A neutral Li interstitial in CaCuO2 (P4/mmm) (32-atom cell, from the pure elements) was studied in DFT-LDA (remark: doubtful: it includes the strain energy of another functional's geometry), where its defect formation enthalpy ΔHf equals -0.55 eV.

Within r²SCAN, the neutral Te_S defect (next to 1 Sn and 2 Te) in a sheet of S4 Sn1 Te1 (36-atom supercell, referenced to the pure elements) is found to have a defect formation enthalpy ΔHf of 0.31 eV.